Simulation summary

Calculations on a W atom (bonded to 5 Se at 2.49 to 2.54 Å and 1 W at 3.09 Å; 2.5 Å from the defect's centre; 3.1 Å into the monolayer WSe2 from the other interface) at a Se vacancy (charge -1; spin moment 1 μB; 1.6 Å into the monolayer WSe2 from the interface) in a stack of a-HfO₂ on monolayer WSe₂ with r²SCAN ΔSCF on HSE06+D3(BJ) geometries (remark: atoms' shifts narrowly missed their lab check; one small model of the interface; the mean of any spin-split line) yield a core-level W 4f binding-energy shift (relative to the same atom without the defect) of -0.71 eV.